| Crystal | Space group | System | Method | Remark | Result |
|---|---|---|---|---|---|
| Mg2Cd3ZnS6 | C222 | - | GGA-PBEsol | - | electron effective mass 0.18 m₀ |
| CaTe | Pm-3m | - | HSE | without LO-TO splitting | maximum zone-center phonon frequency (no LO-TO splitting) 82 cm⁻¹ |
| monoclinic Mg₆Ga₃Si₂Ge | C2 | (001) plane strained biaxially by -0.8% | PET-OMAD-S (machine-learned potential) | - | V/N 19.0 Å^3/atom |
| Nb5V2 | R-3m | - | LDA | - | calculated VBM–CBM gap 0.00 eV |